Q: What does GGA-PBE give for Hg2SSe (space group R-3m)?
A: The elastic stiffness c13 is 48.27 GPa, the elastic stiffness c33 is 88.32 GPa, the elastic stiffness c44 is 15.12 GPa, the isotropic Poisson ratio (VRH) is 0.375, the longitudinal sound velocity vl (polycrystalline) is 3.016 km s⁻¹ and the transverse elastic wave velocity in the polycrystal is 1.347 km s⁻¹.

Task: estimate the rev-vdW-DF2 result for AlBN2 (space group Pmmn) (at 6 GPa).
Answer: a 2.756 Å, lattice parameter b 4.965 Å, unit cell dimension c 5.061 Å, ρ_calc 3.156 g cm⁻³, mean nearest-neighbour distance 1.559 Å and minimum first-shell distance around B 1.463 Å